[ωB97X-D3(BJ)] oxidative addition reaction Pt(PF3)3 + Si2H6 → Pt(SiH3)2(PF3)3 in the gas phase: Hirshfeld atomic charge on platinum in reactant 1 = -0.03 e, bond length r(Si–Si) for the reacting bond of reactant 2 = 2.33 Å, Mayer bond order of the reactive silicon–silicon bond in reactant 2 = 0.95, q_Hirshfeld(Si) at the reaction site in reactant 2 = 0.2 e
[ωB97X-D3(BJ)] oxidative addition reaction Pt(PF3)3 + HCl → PtHCl(PF3)3 in the gas phase: Hirshfeld atomic charge on platinum in reactant 1 = -0.03 e, R_Cl–H (reacting bond in reactant 2) = 1.28 Å, Mayer bond order in reactant 2 of the Cl–H bond involved in the reaction = 0.99, Hirshfeld charge on Cl in the second reactant = -0.13 e
[ωB97X-D3(BJ)] oxidative addition reaction Pt(CH3)2 + NH3 → PtH(CH3)2(NH2) in the gas phase: Hirshfeld atomic charge on platinum in reactant 1 = 0.17 e, R_N–H (reacting bond in reactant 2) = 1.01 Å, Mayer bond order in reactant 2 of the N–H bond involved in the reaction = 1.00, Hirshfeld charge on N in the second reactant = -0.33 e
[ωB97X-D3(BJ)] gas-phase oxidative addition Pt(CH3)2(cod) + H2 → PtH2(CH3)2(cod), cod: 1,5-cyclooctadiene: Hirshfeld atomic charge on platinum in reactant 1 = 0.36 e, bond length r(H–H) for the reacting bond of reactant 2 = 0.76 Å, Mayer bond order of the reactive hydrogen–hydrogen bond in reactant 2 = 1.00
[ωB97X-D3(BJ)] gas-phase oxidative addition Pt(CH3)2(cod) + CH3OH → PtH(CH3O)(CH3)2(cod), cod: 1,5-cyclooctadiene: Hirshfeld atomic charge on platinum in reactant 1 = 0.36 e, R_O–H (reacting bond in reactant 2) = 0.96 Å, Mayer bond order in reactant 2 of the O–H bond involved in the reaction = 0.98, Hirshfeld charge on O in the second reactant = -0.26 e
[ωB97X-D3(BJ)] the gas-phase oxidative addition Pt(CH3)2 + H2O → PtH(CH3)2(OH): Hirshfeld atomic charge on platinum in reactant 1 = 0.17 e, R_O–H (reacting bond in reactant 2) = 0.96 Å, Mayer bond order in reactant 2 of the O–H bond involved in the reaction = 1.00, Hirshfeld charge on O in the second reactant = -0.33 e
[ωB97X-D3(BJ)] oxidative addition reaction PtCl2(CO) + Si2H6 → Pt(SiH3)2Cl2(CO) in the gas phase: Hirshfeld atomic charge on platinum in reactant 1 = 0.41 e, bond length r(Si–Si) for the reacting bond of reactant 2 = 2.33 Å, Mayer bond order of the reactive silicon–silicon bond in reactant 2 = 0.95, q_Hirshfeld(Si) at the reaction site in reactant 2 = 0.2 e